Calculated properties

| formula | space group | system | theory | remark | result | experiment |
|---|---|---|---|---|---|---|
| W2VB2 | P4/mbm | - | r²SCAN | - | a 5.874 angstrom; unit-cell edge length c 3.134 angstrom | - |
| Co5Mn | P4/mmm | - | PBEsol | doubtful | a 2.436 angstrom; unit-cell edge length c 10.38 angstrom; D_calc 9.429 g/cc; average distance from each atom to its closest neighbor 2.431 angstrom; shortest interatomic distance 2.426 angstrom | - |
| NbSrO3 | R-3c | - | r²SCAN | - | a 5.710 angstrom; unit-cell edge length c 13.92 angstrom | - |
| Ga2InSb3 | P3m1 | substitutional Si impurity at the Sb site (site 3 of 6), 1 in 18 | r²SCAN | - | a 4.408 angstrom; unit-cell edge length c 21.67 angstrom; average distance from the dopant site to its 4 nearest neighbors 2.454 angstrom; relative variation of the volume per atom -1.999 % | - |
| Ru3Co2 | P-3m1 | - | PBEsol | - | a 2.633 angstrom; unit-cell edge length c 20.36 angstrom; D_calc 11.44 g/cc; average distance from each atom to its closest neighbor 2.520 angstrom; shortest interatomic distance 2.425 angstrom | - |
| RuCaC | P4/nmm | - | r²SCAN | - | a 3.759 angstrom; unit-cell edge length c 8.089 angstrom; D_calc 4.450 g/cc; average distance from each atom to its closest neighbor 2.391 angstrom; mean interatomic distance between carbon and its 4 nearest neighbouring atoms 2.066 angstrom | - |
| Mg2SiO4 | P-3m1 | - | r²SCAN | - | a 5.925 angstrom; unit-cell edge length c 4.774 angstrom | - |
| PtNbS2Se2 | Cm | - | r2SCAN+D3(BJ) | - | a 13.12 angstrom; lattice parameter b 3.504 angstrom; unit-cell edge length c 6.001 angstrom; D_calc 6.865 g/cc; average distance from each atom to its closest neighbor 2.430 angstrom; mean interatomic distance between selenium and its 3 nearest neighbouring atoms 2.598 angstrom | - |
| Rb2I2Cl11F | Cm | far pair | PBEsol | - | a 25.86 angstrom; lattice parameter b 7.621 angstrom; unit-cell edge length c 13.66 angstrom; minimum F–F separation 6.295 angstrom | - |
| body-centered cubic Mo | - | substitutional Cd impurity, 1 in 32 | r²SCAN | - | a 3.157 angstrom; average distance from the dopant site to its 8 nearest neighbors 2.810 angstrom; relative variation of the volume per atom 0.595 % | - |
| Al4IrYSi2 | P4/mmm | substitutional Fe impurity at the Al site, 1 in 16 | r²SCAN | - | a 4.129 angstrom; unit-cell edge length c 8.232 angstrom; average distance from the dopant site to its 9 nearest neighbors 2.712 angstrom; relative variation of the volume per atom -0.668 % | - |
| MoWS3Se | P-1 | substitutional Re impurity at the Mo site, 1 in 4 | r2SCAN+D3(BJ) | - | a 3.192 angstrom; lattice parameter b 5.549 angstrom; unit-cell edge length c 12.97 angstrom; average distance from the dopant site to its 6 nearest neighbors 2.433 angstrom; relative variation of the volume per atom -0.240 % | - |
| MgAg2GeSe4 | C2 | - | r²SCAN | - | a 8.517 angstrom; lattice parameter b 11.37 angstrom; unit-cell edge length c 6.024 angstrom; D_calc 5.059 g/cc; average distance from each atom to its closest neighbor 2.472 angstrom; mean interatomic distance between germanium and its 4 nearest neighbouring atoms 2.379 angstrom | - |
| L12 AlNi3 | - | substitutional Au impurity at the Al site, 1 in 8 | r²SCAN | - | a 3.547 angstrom; average distance from the dopant site to its 12 nearest neighbors 2.561 angstrom; relative variation of the volume per atom 1.770 % | - |
| Al2Co2RhIrTi2 | P-4m2 | - | PBEsol | - | a 4.199 angstrom; unit-cell edge length c 5.936 angstrom | - |
| Zn3Cd4S7 | Imm2 | substitutional Sb impurity at the S site (site 4 of 7), 1 in 14 | r²SCAN | - | a 3.991 angstrom; lattice parameter b 3.972 angstrom; unit-cell edge length c 41.20 angstrom; average distance from the dopant site to its 4 nearest neighbors 2.661 angstrom; relative variation of the volume per atom 2.572 % | - |
| Hf2MoO6 | C2/m | V substituting for Hf, 25% V | r²SCAN | - | a 15.25 angstrom; lattice parameter b 3.255 angstrom; unit-cell edge length c 4.053 angstrom; average distance from the dopant site to its 7 nearest neighbors 2.105 angstrom; relative variation of the volume per atom -3.028 % | - |
| AuPd6Ba2B | R-3m | substitutional Pt impurity at the Pd site, 1 in 24 | r²SCAN | - | a 5.889 angstrom; unit-cell edge length c 19.96 angstrom; mean dopant–nearest-neighbour distance 2.062 angstrom; relative variation of the volume per atom 0.014 % | - |
| TiSn3S5Se3 | P1 | - | r2SCAN+D3(BJ) | - | a 3.659 angstrom; lattice parameter b 6.398 angstrom; unit-cell edge length c 12.53 angstrom | - |
| Ag2ZnSnS4 | I-42m | Pb substituting for Ag, 1 in 8 | r²SCAN | - | a 5.543 angstrom; unit-cell edge length c 12.35 angstrom; average distance from the dopant site to its 4 nearest neighbors 2.806 angstrom; relative variation of the volume per atom 3.464 % | - |
| Co2Rh2Ru | P3m1 | substitutional Fe impurity at the Co site (next to 12 Co), 6.25% Fe | r²SCAN | - | a 2.657 angstrom; unit-cell edge length c 20.84 angstrom; average distance from the dopant site to its 12 nearest neighbors 2.557 angstrom; relative variation of the volume per atom 0.302 % | - |
| GaIn2P2As | I-4m2 | substitutional Si impurity at the Ga site, 1 in 5 | r²SCAN | - | a 4.120 angstrom; unit-cell edge length c 17.45 angstrom; average distance from the dopant site to its 4 nearest neighbors 2.320 angstrom; relative variation of the volume per atom 0.088 % | - |
| Ni8Co | I4/mmm | substitutional Li impurity at the Ni site (next to 1 Co and 11 Ni), 1 in 24 | r²SCAN | - | a 7.377 angstrom; unit-cell edge length c 3.488 angstrom; average distance from the dopant site to its 12 nearest neighbors 2.468 angstrom; relative variation of the volume per atom 0.019 % | - |
| AuTlS2 | P4/mbm | - | r²SCAN | - | a 7.587 angstrom; unit-cell edge length c 3.502 angstrom | - |
| AuCu3-type Sn3U | - | - | PBEsol | not the ground state | a 4.542 angstrom; D_calc 10.53 g/cc; average distance from each atom to its closest neighbor 3.212 angstrom; shortest interatomic distance 3.212 angstrom | a = 4.61 Å (Cu3Au type, polycrystal, 298 K, X-ray diffraction), density = 10 g/cm³ (X-ray diffraction) |
| Sn2Pd3Mg2 | R3m | - | r²SCAN | - | a 4.516 angstrom; unit-cell edge length c 21.88 angstrom | - |
| InSb | P3m1 | - | r²SCAN | - | a 4.624 angstrom; unit-cell edge length c 7.611 angstrom | - |
| benitoite-type BaSi4O9 | - | substitutional Pt impurity at the Si site (6-fold site), 1 in 8 | r²SCAN | - | a 6.595 angstrom; unit-cell edge length c 9.594 angstrom; average distance from the dopant site to its 6 nearest neighbors 1.990 angstrom; relative variation of the volume per atom 4.975 % | - |
| InGa3Al2N6 | Pmm2 | O substituting for N (site 4 of 4), 8.33% O | r²SCAN | - | a 3.211 angstrom; lattice parameter b 9.710 angstrom; unit-cell edge length c 4.547 angstrom; average distance from the dopant site to its 4 nearest neighbors 2.012 angstrom; relative variation of the volume per atom 1.353 % | - |
| TiZrS4 | P2/m | - | r2SCAN+D3(BJ) | - | a 5.752 angstrom; lattice parameter b 3.543 angstrom; unit-cell edge length c 6.139 angstrom; D_calc 3.548 g/cc; average distance from each atom to its closest neighbor 2.457 angstrom; mean interatomic distance between sulfur and its 3 nearest neighbouring atoms 2.492 angstrom | - |
| Au2Ni5Ir | Immm | - | PBEsol | - | a 5.322 angstrom; lattice parameter b 5.310 angstrom; unit-cell edge length c 7.110 angstrom; D_calc 14.54 g/cc; average distance from each atom to its closest neighbor 2.587 angstrom; mean interatomic distance between gold and its 12 nearest neighbouring atoms 2.611 angstrom | - |
| Mo2Ta5 | R-3m | - | r²SCAN | - | a 4.625 angstrom; unit-cell edge length c 19.56 angstrom | - |